According to ωB97X-D3(BJ), the gas-phase silylation Co(CH2CHCH2)(CO)3 + Si2H6 → Co(SiH3)(CO)3 + SiH3CH2CHCH2 has a d(Co–Si) of the new bond in the first product of 2.32 angstrom, a MBO(Co–Si) for the new bond in the first product of 0.73, a Hirshfeld charge of Co in the first product of -0.08 e, a Si-C distance (new bond, second product) of 1.88 angstrom, a MBO(Si–C) for the new bond in the second product of 1.03 and a Hirshfeld atomic charge of Si in the second reaction product of 0.31 e.